First-principles data

r2SCAN+rVV10 run on C8H14O10S2 [P21] finished: average net Bader charge per C atom = 0.46 e, average net Bader charge per H atom = 0.18 e, average net Bader charge per O atom = -1.27 e, average net Bader charge per S atom = 3.20 e
r2SCAN run on Ti2RhSr3O9 [P-3m1] finished: ε_2 at 0.5 eV excluding the intraband (Drude) term = 0.27, ε_2 at 0.75 eV excluding the intraband (Drude) term = 0.07, ε_2 at 1 eV excluding the intraband (Drude) term = 0.02, ε_2 at 1.25 eV excluding the intraband (Drude) term = 0.12, ε_2 at 1.5 eV excluding the intraband (Drude) term = 0.56, ε_2 at 2 eV excluding the intraband (Drude) term = 1.8
HSE06 run on ZnCeBa2S5 [Cmc21] finished: calculated E_gap = 1.9 eV
r2SCAN+rVV10 run on C12H12N2O5 [P-1] finished: volume per atom = 9 Å³ per atom